Calculated properties

When a surface Ga atom (bonded to 3 O, and to 2 F of the adsorbate; 0.1 Å above the adsorbate-free surface's top heavy atom) beside reacted MoF6 (split into F4Mo (on Ga and O) and 2 × F (on Ga)) on bare (010)-oriented β-Ga₂O₃ surface (coverage 0.73 per nm²) is calculated with PBEsol ΔSCF on r2SCAN+rVV10 geometries (remark: its lab check passed, but had no case like this; the surface is metastable, as it has a lower form; other products may be lower), the Ga 2p3/2 chemical shift referenced to the substrate's own Ga 2p3/2 line is 0.91 eV.
When a surface Ga atom (bonded to 3 N, and to C of the adsorbate; 0.1 Å above the adsorbate-free surface's top heavy atom) beside intact adsorbed C2H4 on bare GaN(10-10) (coverage 1.01 per nm²) is calculated with HSE06 ΔSCF on r2SCAN+rVV10 geometries (remark: its lab check passed, but had no case like this), the Ga 2p3/2 chemical shift referenced to the substrate's own Ga 2p3/2 line is 0.09 eV.